Simulation summary

Within PBE0-D3(BJ)//ωB97X-D3(BJ), gaseous Si(NHSiMe3) (name: (trimethylsilylamido)silicon) (remark: not checked against measurements; a ground state's spin is unsure) is found to have an adiabatic electron affinity of 0.39 eV and a negative-ion vertical detachment energy of 0.57 eV.
gaseous C6H4N3 (SMILES c1ccc2c(c1)[N]N=N2) was studied in ωB97M-V//ωB97X-D3(BJ) (remark: not checked against measurements), where its adiabatic electron affinity equals 3.49 eV.
gaseous IrCp(CO)(CNMe) (name: carbonyl(cyclopentadienyl)(methyl isocyanide)iridium) was studied in PBE0-D3(BJ)//ωB97X-D3(BJ) (remark: not checked against measurements; the ion is at best metastable; a dipole-bound anion wouldn't show in this basis), where its adiabatic electron affinity equals -0.05 eV.
Within CCSD(T)//ωB97X-D3(BJ), gaseous NiS (name: nickel monosulfide) (remark: not checked against measurements; a ground state's spin is unsure; spin-contaminated) is found to have an adiabatic electron affinity of 1.64 eV.
Within r2SCAN-D4//ωB97X-D3(BJ), gaseous C2F5CN (name: pentafluoropropionitrile) (remark: not checked against measurements) is found to have an AEA (highly stretched anion) of 0.77 eV and a vertical electron detachment energy of the strongly stretched anion of 3.01 eV.
Within ωB97M-V//ωB97X-D3(BJ), gaseous RhI (name: rhodium monoiodide) (remark: not checked against measurements) is found to have an adiabatic electron affinity of 1.67 eV.
gaseous iPr-fmd (name: the neutral radical of the N,N'-diisopropylformamidinato ligand) was studied in r2SCAN-D4//ωB97X-D3(BJ) (remark: this method's mean absolute error is over its lab check's limit), where its adiabatic electron affinity equals 1.87 eV.
gaseous SbH2(vinyl) (name: dihydrido(vinyl)antimony) was studied in CCSD(T)//ωB97X-D3(BJ) (remark: not checked against measurements; the ion is at best metastable), where its adiabatic electron affinity equals -0.48 eV and its negative-ion vertical detachment energy equals 0.48 eV.